Simulation summary

Crystal  Symmetry  Method  Magnetic moment [μB/atom]
Ce6Si4S17  P-1, no. 2  r²SCAN+D4  0.07